[DFT (r2SCAN)] Cr₄MnCuS₈ in F4̄3m: average Bader volume per Cu atom = 13.9 Å³, average Bader volume per Mn atom = 13.3 Å³, average Bader volume per Cr atom = 9.6 Å³, average Bader volume per S atom = 22.8 Å³
[DFT (r2SCAN)] Zn₃Au₂RhY₃ in P6̄2m: average Bader volume per Y atom = 15.6 Å³, average Bader volume per Rh atom = 23.0 Å³, average Bader volume per Au atom = 29.6 Å³, average Bader volume per Zn atom = 17.4 Å³
[DFT (r2SCAN)] SrMg3Ge2 in C2/m: average Bader volume per Sr atom = 21.0 Å³, average Bader volume per Mg atom = 8.2 Å³, average Bader volume per Ge atom = 46.9 Å³
[DFT (r2SCAN)] RhNi₆Cr in P6̄m2: average Bader volume per Cr atom = 10.1 Å³, average Bader volume per Ni atom = 11.1 Å³, average Bader volume per Rh atom = 14.4 Å³
[DFT (r2SCAN)] Zn₂Ru₂CaC in P4/mmm: average Bader volume per Ca atom = 13.4 Å³, average Bader volume per Ru atom = 17.1 Å³, average Bader volume per Zn atom = 16.6 Å³, average Bader volume per C atom = 10.5 Å³
[DFT (r2SCAN)] InBi₃Ag₄S₈ in R3̄m: average Bader volume per Ag atom = 18.8 Å³, average Bader volume per Bi atom = 21.4 Å³, average Bader volume per In atom = 16.0 Å³, average Bader volume per S atom = 23.9 Å³
[DFT (r2SCAN)] Y₆N₃SeS₂ in C2/m: average Bader volume per Y atom = 14.4 Å³, average Bader volume per N atom = 17.4 Å³, average Bader volume per Se atom = 27.7 Å³, average Bader volume per S atom = 25.6 Å³
[r²SCAN+rVV10] La₆As₅Se in C2/m: average Bader volume per La atom = 23.0 Å³, average Bader volume per As atom = 35.6 Å³, average Bader volume per Se atom = 34.1 Å³